{"compound": "acetylacetone (enol) adsorbed on fluorinated rutile GeO2(110), with 5.6 terminal F and 5.6 bridging F per nm²", "system": "coverage 0.93 per nm², intact", "method": "r²SCAN+rVV10", "remark": "the gap nearly closes, so it's sensitive to the cell and method", "nearest nonbonded approach of adsorbate H to surface F [Å]": 2.36}